At the DFT-PBEsol level, neutral Pt_Rh in RhPt (space group R-3m, no. 166) (32-atom simulation cell) shows a DOS within ~0.4 eV of EF of 1.546 states/eV per atom.
According to DFT (r2SCAN), a neutral Nb vacancy in HfNbS4 (space group P-3m1) (24-atom cell) has a DOS within ~0.4 eV of EF of 0.216 states/eV per atom.
At the DFT-PBE level, a neutral Nb vacancy in Nb2CN (space group R-3m) (28-atom cell) shows a DOS within ~0.4 eV of EF of 0.338 states/eV per atom.
According to DFT (r2SCAN), Ag3Ir (space group Pm-3m) has a DOS within ~0.4 eV of EF of 0.725 states/eV per atom.